{"formula": "GaBP2", "sg": "P-4m2, #115", "xc": "optB88-vdW", "orientationally averaged effective hole mass (harmonic average) [m_e]": 0.249, "G_Hill [GPa]": 81.85, "polycrystalline Young's modulus (Hill) [GPa]": 196.2, "elastic stiffness c11 [GPa]": 222.2, "elastic stiffness c12 [GPa]": 29.97}
{"formula": "cubic CdF2", "xc": "WC", "orientationally averaged effective hole mass (harmonic average) [m_e]": 2.755}
{"formula": "antifluorite Li2Se", "xc": "LAK", "orientationally averaged effective hole mass (harmonic average) [m_e]": 0.666}
{"formula": "calcite-type MgCO3", "xc": "GGA-PBE", "orientationally averaged effective hole mass (harmonic average) [m_e]": 3.341}
{"formula": "Ba3SrCl8 (barium strontium chloride)", "sg": "Pm-3m, #221", "xc": "GGA-PBE", "orientationally averaged effective hole mass (harmonic average) [m_e]": 1.206, "ΔH_mix relative to SrCl2 (Fm-3m) and BaCl2 (Fm-3m) [meV atom⁻¹]": 5.222}
{"formula": "cubic K3Bi", "xc": "GLLB-SC", "orientationally averaged effective hole mass (harmonic average) [m_e]": 0.583}
{"formula": "NaGaTe2 (sodium gallium telluride)", "sg": "I-42d, #122", "case": "using the CuGaTe2 cell parameters", "xc": "PBEsol+D3(BJ)", "orientationally averaged effective hole mass (harmonic average) [m_e]": 0.406}
{"formula": "CaZn2P2 (calcium zinc phosphide)", "sg": "P-3m1, #164", "xc": "PBEsol+D3(BJ)", "orientationally averaged effective hole mass (harmonic average) [m_e]": 0.216}
{"formula": "zinc-blende CdSe", "case": "biaxially strained by +2.4% in the (111) plane", "xc": "DFT-LDA", "orientationally averaged effective hole mass (harmonic average) [m_e]": 0.218, "E(ε) − E(0) [meV atom⁻¹]": 8.773, "mean in-plane stress (negative in compression) [GPa]": 2.093, "lab value": "unstrained CdSe (P63mc): hole mass 0.6 m_e (density-of-states)"}
{"formula": "ScAlGaN3 (scandium aluminum gallium nitride)", "sg": "P3m1, #156", "xc": "SCAN", "orientationally averaged effective hole mass (harmonic average) [m_e]": 0.711}
{"formula": "B1 MgSe", "xc": "WC", "orientationally averaged effective hole mass (harmonic average) [m_e]": 0.345}
{"formula": "AlBN2", "sg": "P-4m2, #115", "xc": "GGA-PBE", "remark": "doubtful", "orientationally averaged effective hole mass (harmonic average) [m_e]": 0.714}